PET-OMat-S (machine-learned potential) run on Fe9Al2Ga (Immm, no. 71) finished: heat of formation = -0.15 eV atom⁻¹